| Formula | Space group | experiment | Theory | Remark | Result |
|---|---|---|---|---|---|
| CuZn(110)/Al2O3(11−20) (corundum type) interface | - | - | r2SCAN+rVV10 with HSE06 band edges | - | electron injection barrier 3.36 eV |
| R-3c LaAlO3(10-14) on Pnma LaFeO3(100) | - | - | r2SCAN+rVV10 with HSE06 band edges | - | valence band step from LaFeO3 to LaAlO3 -0.869 eV; conduction band step from LaFeO3 to LaAlO3 0.717 eV |
| Ni with Nb in solid solution (600 K) | - | - | DFT-r2SCAN | - | ΔG_seg at grain boundaries -0.614 eV; lowest site segregation energy ΔE_seg -0.719 eV; volume increase per atom of solute in solid solution 6.88 Å³ |
| CaPtF6(12-32) with a cubic GaN(110) overlayer | - | - | r2SCAN+rVV10 | - | work of separation 1.21 J/m2; shortest interatomic distance across the interface 1.84 Å; interface dipole potential 0.0463 eV |
| Au(111)/Ba2PbO4(112), lattice match 3 | - | - | r2SCAN+rVV10 with HSE06 band edges | this method failed a lab check: a barrier's change between two metals on one substrate | electron injection barrier 0.493 eV; hole injection barrier 1.92 eV |
| junction between Zn0.5Cd0.5Se and Hg0.125Zn0.125Cd0.3125Mg0.4375Se, (001) orientation, at the in-plane lattice constant of InP | - | - | HSE06 + SOC | - | conduction band step from Zn0.5Cd0.5Se to Hg0.125Zn0.125Cd0.3125Mg0.4375Se 0.0362 eV; valence band step from Hg0.125Zn0.125Cd0.3125Mg0.4375Se to Zn0.5Cd0.5Se 0.211 eV; computed band gap of Zn0.5Cd0.5Se 1.75 eV; computed band gap of Hg0.125Zn0.125Cd0.3125Mg0.4375Se 2.00 eV |
| LaYO3(110)/MgBr2(0001) junction | - | - | r2SCAN+rVV10 with HSE06 band edges | - | valence band step from MgBr2 to LaYO3 2.63 eV; conduction band step from MgBr2 to LaYO3 3.52 eV |
| Ta2B(001) with an Al(100) overlayer | - | - | r2SCAN+rVV10 | - | work of separation 3.96 J/m2; shortest interatomic distance across the interface 2.70 Å; ΔΦ (Al relative to Ta2B) -0.671 eV |
| Mg2Ge(110)/Li2S(110) junction, lattice match 3 | - | - | r2SCAN+rVV10 with HSE06 band edges | - | valence band step from Li2S to Mg2Ge 2.59 eV; conduction band step from Li2S to Mg2Ge -1.31 eV |
| PbSb2O6(10-11)/rhombohedral Al2O3(01-12) junction | - | - | r2SCAN+rVV10 with HSE06 band edges | - | valence band step from Al2O3 to PbSb2O6 1.30 eV; conduction band step from Al2O3 to PbSb2O6 -3.69 eV |
| ZnSe0.6875Te0.3125/In0.75Ga0.25P on Hg0.5Mg0.5S(110) | - | - | HSE06 + SOC | this method failed a lab check: barrier for electrons | conduction band step from ZnSe0.6875Te0.3125 to In0.75Ga0.25P -0.286 eV |
| base-centered orthorhombic (BCO) NiTi | - | NiTi (CsCl type, Pm-3m): formation enthalpy = -15.9 kcal/mol (298 K) | DFT-r2SCAN | - | E_form -0.4 eV atom⁻¹ |
| ZrS2(0001) with a TaSi2(0001) overlayer | - | - | r2SCAN+rVV10 | this method failed a lab check: work of separation | work of separation 0.966 J/m2 |
| Si2CN4(100) with a NbO2(101) overlayer | - | - | r2SCAN+rVV10 | - | work of separation 1.46 J/m2; shortest interatomic distance across the interface 1.66 Å; interface dipole potential -1.88 eV |
| Tl(0001)/A-type sesquioxide-type La2O3(0001) interface | - | - | r2SCAN+rVV10 | this method failed a lab check: a work of adhesion's change between two substrates | work of separation 0.480 J/m2; work of adhesion Wad (at most 2γ_metal) 0.479 J/m2; angle of contact 88.7 ° |
| AlSc3O6 | R3, #146 | - | DFT-r2SCAN | - | modulus of rigidity 97 GPa; E 251 GPa |
| V3B2(201) with a HfRu(110) overlayer | - | - | r2SCAN+rVV10 | - | work of separation 4.78 J/m2; shortest interatomic distance across the interface 2.27 Å; ΔΦ (HfRu relative to V3B2) -0.244 eV |
| Heusler GaFeCo2 | - | - | DFT-r2SCAN | - | mass per unit volume 8.86 g/cc; formation energy ΔEcp relative to the most competing phases -14 meV/atom; cohesive energy 4.49 eV atom⁻¹; density of states at the Fermi level 0.34 per eV per atom |
| TiAl(101)/HfO2(001) (tetragonal zirconia type) interface | - | - | r2SCAN+rVV10 | this method failed a lab check: a work of adhesion's change between two substrates | work of separation 1.87 J/m2; work of adhesion Wad (at most 2γ_metal) 1.87 J/m2; angle of contact 94.9 ° |
| cubic ZrO2(110) with a TiN(100) overlayer, lattice match 2 | - | - | r2SCAN+rVV10 | - | shortest interatomic distance across the interface 2.01 Å; interface dipole potential 0.515 eV |
| BaO(100) with a tetragonal GeO2(100) overlayer | - | - | r2SCAN+rVV10 | - | work of separation 0.499 J/m2; shortest interatomic distance across the interface 2.89 Å; interface dipole potential 2.13 eV |
| ML MoS2/Bi(01-12) | - | - | r2SCAN+rVV10 with HSE06 band edges | this method failed a lab check: a barrier's change between two contacts, against spectra | electron injection barrier 0.372 eV; hole injection barrier 1.71 eV |
| Pt(001)/TiO2-terminated cubic perovskite-type SrTiO3(001) interface | - | - | r2SCAN+rVV10 | this method failed a lab check: a work of adhesion's change between two substrates | work of separation 1.53 J/m2; work of adhesion Wad (at most 2γ_metal) 1.53 J/m2; angle of contact 113 ° |
| Al(100)/K2Pt(111) | - | - | r2SCAN+rVV10 with HSE06 band edges | this method failed a lab check: a barrier's change between two metals on one substrate | electron injection barrier 1.59 eV; hole injection barrier 0.239 eV |